- wurtzite MgS: HSE06 calculated band-gap energy 4.6 eV
- Zr2MnIr3 (R-3m): r²SCAN calculated band-gap energy 0.0 eV